When ordered SrGa₀.₇₅Al₀.₂₅ in Pmm2, orthorhombic is calculated with DFT-r2SCAN, the energy of formation is -0.41 eV/atom.